r2SCAN+rVV10 gives ThPd5Ag2 [I4/mmm] a theoretical density of 12.00 g/cm³, an energy above the convex hull of competing phases of -15 meV/atom, a cohesion energy of 4.92 eV per atom and a DOS(EF) of 0.20 per eV per atom.

r²SCAN predicts that perovskite ZrCaS3 [Pnma] has a theoretical density of 3.39 g/cm³, an energy above the convex hull of competing phases of 29 meV/atom and a cohesion energy of 5.36 eV per atom.

r2SCAN+rVV10 gives calcium mercury tin phosphide (CaHgSn2P4) [I-4] a theoretical density of 4.64 g/cm³, an energy above the convex hull of competing phases of 153 meV/atom and a cohesion energy of 3.26 eV per atom.

r²SCAN gives zirconium tin carbide (Zr5Sn2C3) [R-3m] a theoretical density of 7.09 g/cm³, an energy above the convex hull of competing phases of -2 meV/atom, a cohesion energy of 6.69 eV per atom and a DOS(EF) of 0.27 per eV per atom.

r2SCAN+rVV10 gives bixbyite In2O3 [Ia-3] a theoretical density of 7.10 g/cm³, an energy above the convex hull of competing phases of -530 meV/atom and a cohesion energy of 4.68 eV per atom. As measured, it has a density of 7.18 g/cm³ (cubic, 298 K) and a cohesive energy of 4.46 eV per atom (heats of formation).

r2SCAN+U+rVV10 predicts that manganese bromide (MnBr2) [P-3m1] has a theoretical density of 4.42 g/cm³ and an energy above the convex hull of competing phases of -279 meV/atom. Measurements on it find a density of 4.38 g/cm³ (hexagonal).

r²SCAN gives the Nb-Pd-Al compound Nb2PdAl3 [P63/mmc] a theoretical density of 6.62 g/cm³, an energy above the convex hull of competing phases of -64 meV/atom, a cohesion energy of 5.26 eV per atom and a DOS(EF) of 0.24 per eV per atom.

r²SCAN gives pyrochlore Ru2Tl2O7 a theoretical density of 9.00 g/cm³, an energy above the convex hull of competing phases of -6 meV/atom and a cohesion energy of 4.37 eV per atom.

vdW-DF3-opt2 predicts that platinum tin selenide (PtSnSe) [P213] has a theoretical density of 10.30 g/cm³.

r2SCAN+rVV10 gives thallium lead selenide (TlPb2Se3) [Immm] a theoretical density of 8.35 g/cm³, an energy above the convex hull of competing phases of 27 meV/atom, a cohesion energy of 3.32 eV per atom and a DOS(EF) of 0.29 per eV per atom.

r²SCAN gives Pt3Se4 [P2/m] a theoretical density of 9.73 g/cm³, an energy above the convex hull of competing phases of 184 meV/atom, a cohesion energy of 4.12 eV per atom and a DOS(EF) of 0.31 per eV per atom.

r2SCAN+U gives 2H-NiBaO3 a theoretical density of 6.13 g/cm³ and an energy above the convex hull of competing phases of -69 meV/atom.

r²SCAN gives Pr2Au3Sb [Pmm2] a theoretical density of 11.02 g/cm³, an energy above the convex hull of competing phases of 76 meV/atom and a DOS(EF) of 0.49 per eV per atom.

r²SCAN gives calcium palladium aluminum silicide (CaPdAlSi2) [I-4m2] a theoretical density of 4.35 g/cm³, an energy above the convex hull of competing phases of -5 meV/atom, a cohesion energy of 4.48 eV per atom and a DOS(EF) of 0.21 per eV per atom.

r²SCAN predicts that uranium iron silicide (U2Fe3Si) [P63/mmc] has a theoretical density of 12.42 g/cm³, an energy above the convex hull of competing phases of -16 meV/atom, a cohesion energy of 5.15 eV per atom and a DOS(EF) of 1.11 per eV per atom.

r²SCAN gives scandium osmium phosphide (Sc2Os12P7) [P-6] a theoretical density of 14.41 g/cm³, an energy above the convex hull of competing phases of 112 meV/atom, a cohesion energy of 6.54 eV per atom and a DOS(EF) of 0.48 per eV per atom.

r²SCAN gives MnSrSbF [P4/nmm] a theoretical density of 5.32 g/cm³, an energy above the convex hull of competing phases of -44 meV/atom and a cohesion energy of 4.17 eV per atom.

rev-vdW-DF2 predicts that the Mg-Zr compound MgZr2 [R-3m] has a theoretical density of 4.97 g/cm³, an energy above the convex hull of competing phases of 57 meV/atom and a DOS(EF) of 0.62 per eV per atom.

r2SCAN+rVV10 predicts that calcium aluminum germanide (Ca2Al3Ge) [R-3m] has a theoretical density of 3.16 g/cm³, an energy above the convex hull of competing phases of 48 meV/atom, a cohesion energy of 3.71 eV per atom and a DOS(EF) of 0.38 per eV per atom.

r²SCAN gives M'-TaYO4 [P2/c] a theoretical density of 7.53 g/cm³, an energy above the convex hull of competing phases of -67 meV/atom and a cohesion energy of 7.47 eV per atom. Experimentally, TaYO4 (M' monoclinic, P2/c) has a density of 7.55 g/cm³ (lightly doped phosphor).

r²SCAN gives titanium tantalum nitride (Ti5TaN6) [C2/m] a theoretical density of 7.20 g/cm³, an energy above the convex hull of competing phases of 39 meV/atom, a cohesion energy of 6.82 eV per atom and a DOS(EF) of 0.43 per eV per atom.

r2SCAN+rVV10 gives ordered ZnSnSb1.5As0.5 [C2] a theoretical density of 5.69 g/cm³, an energy above the convex hull of competing phases of 11 meV/atom and a cohesion energy of 2.81 eV per atom.

PBEsol predicts that titanium aluminum silicide (Ti2AlSi3) [Amm2] has a theoretical density of 4.00 g/cm³, an energy above the convex hull of competing phases of 4 meV/atom and a DOS(EF) of 0.35 per eV per atom.

PBEsol predicts that Hf4SiN3 [P63/mmc] has a theoretical density of 12.56 g/cm³, an energy above the convex hull of competing phases of 96 meV/atom and a DOS(EF) of 0.34 per eV per atom.